With HSE06, we obtain for S on As's site with added H near the interface of Al2O3 on As-terminated In0.5Ga0.5As(001) (4.0 Å deep in In0.5Ga0.5As, interface 1, top As-terminated In0.5Ga0.5As(001)/Al2O3 interface) (remark: one site in one model; shallow levels aren't counted; its depth differs with its charge) a stable charge with the Fermi level at the VBM of In0.5Ga0.5As of 2 e and a stable charge with the Fermi level at the CBM of In0.5Ga0.5As of 0.00 e.